Simulation summary

BeCdGe2As4 (space group I-4), neutral Cd vacancy; DFT-r2SCAN; change of the net moment by a vacancy: 0.00 μB
cubic ordered Hg$_{0.25}$Cd$_{0.75}$Se (space group P$\bar{4}$3m, #215); HSE06 with spin-orbit coupling where it matters, at 300 K; density-of-states mass of the holes in HSE06: 1.00 mₑ
tetragonal ordered In$_{0.5}$Al$_{0.5}$Sb (space group P$\bar{4}$m2, #115); HSE06+D3; calculated least direct gap: 1.54 eV; calculated band gap with spin-orbit coupling: 1.14 eV; density: 5.22 g/cm³; energy above competing phases: 9 meV/atom
orthorhombic Ba$_2$ThO$_4$ (space group Pbam, #55); DFT-r2SCAN; formation energy: -3.4 eV/atom
CuInSnS4 (space group Imma); r²SCAN+rVV10; elongation of the equilibrium shape: 1.07; flatness of the equilibrium shape: 1.009; share of the equilibrium shape on its main form of face: 33 %; mean surface energy of the equilibrium shape: 0.65 J/m²; formation energy of a 5 nm particle: -0.509 eV per atom; sphericity of the equilibrium shape: 0.96
Bi3O2Se3 (space group I4/mmm); r²SCAN+rVV10; volume: 23 Å³/atom
monoclinic Dy$_2$Zr$_2$N$_3$ (space group C2/m, #12); DFT-r2SCAN; formation energy: -1.7 eV/atom
trigonal GdCrTeO$_6$ (space group P$\bar{3}$1c, #163); DFT-r2SCAN; net magnetic moment: 0.0 μB/atom
hexagonal Ti$_5$Sn$_3$O (space group P6$_3$/mcm, #193), (0001) surface plane; DFT-r2SCAN; surface energy: 1.4 J/m2
monoclinic Ca$_2$CoIrO$_6$ (space group P2$_1$/c, #14); DFT-r2SCAN; energy of a vacancy of O in a face: 1.47 eV
TiIrSn (space group F-43m); r²SCAN+rVV10; bulk modulus: 162 GPa
Na2InAlS4 (space group I-4); r²SCAN+rVV10; volume: 24 Å³/atom